{"formula": "Zr3Mn2Au", "sg": "P4/mmm", "case": "(110) surface, 6.7 Å film", "xc": "HSE06 hybrid DFT", "D(E) averaged from about 0.2 eV below to about 0.2 eV above E_F [states/eV per atom]": 0.439, "spin polarization near E_F [%]": -17.98, "max. atomic spin moment m_s [Bohr magnetons]": 3.661}
{"formula": "Fe4Pt5", "sg": "I4/mmm", "case": "(110) surface, 22.7 Å film", "xc": "DFT (PBEsol)", "D(E) averaged from about 0.2 eV below to about 0.2 eV above E_F [states/eV per atom]": 1.037, "spin polarization near E_F [%]": -54.49, "max. atomic spin moment m_s [Bohr magnetons]": 3.163}
{"formula": "FeIr5In4", "sg": "P4/mmm, no. 123", "xc": "HSE06 hybrid DFT", "remark": "doubtful: it includes the strain energy of another functional's geometry", "formation energy per atom [eV per atom]": -0.24}
{"formula": "Hf5Ga2C3", "sg": "C2/m, no. 12", "case": "neutral carbon vacancy (V(C)) (site 1 of 2), 30-atom cell", "xc": "r2SCAN+D3(BJ)", "D(E) averaged from about 0.4 eV below to about 0.4 eV above E_F [states/eV per atom]": 0.316}
{"formula": "Ca3Pt2Ga9", "sg": "C2/m, no. 12", "xc": "r2SCAN meta-GGA", "lattice parameter a [Å]": 13.16, "lattice constant b [Å]": 9.944, "c-axis lattice parameter [Å]": 4.250}
{"formula": "B11 TiAu", "xc": "optB88-vdW", "D(E) averaged from about 0.4 eV below to about 0.4 eV above E_F [states/eV per atom]": 0.601}
{"formula": "Co5NiAl6", "sg": "Immm, no. 71", "xc": "HSE06 hybrid DFT", "remark": "doubtful", "cell volume per atom [Å^3/atom]": 11.7}
{"formula": "Ca7Pd2Au2", "sg": "Imm2, no. 44", "xc": "MACE-MPA-0 (machine-learned potential)", "K_0 [GPa]": 34}
{"formula": "ScPt2Zn3", "sg": "P6/mmm", "xc": "r2SCAN+SOC", "D(E) averaged from about 0.4 eV below to about 0.4 eV above E_F [states/eV per atom]": 0.464}
{"formula": "Hf2PdCu", "sg": "P4/mmm", "case": "(110) surface, 9.2 Å film", "xc": "r2SCAN meta-GGA", "work function Φ [eV]": 4.04}
{"formula": "V2Pd3", "sg": "Cmcm", "case": "(100) surface, 13.5 Å film", "xc": "DFT (PBEsol)", "net magnetization [μB/atom]": 0.27}
{"formula": "NiCu2Sn4(010) surface", "sg": "C2/m, no. 12", "case": "4.1 Å film", "xc": "HSE06 hybrid DFT", "work function Φ [eV]": 4.58}